With ωB97X-D3(BJ), we obtain for the gas-phase oxidative-addition pathway from W(CO)₅ + H₂S to WH(SH)(CO)₅ (remark: the path may end in a higher isomer of the product) an internuclear distance R(S-H) of the ruptured bond in the reaction product of 4.03 Å, a Mayer bond order of the broken S-H bond in the product of 0.04, a length of the new tungsten–sulfur bond in the reaction product of 2.49 Å, a W–S Mayer bond order in the product (new bond) of 0.91, a length of the new tungsten–hydrogen bond in the reaction product of 1.73 Å and a W–H Mayer bond order in the product (new bond) of 0.68.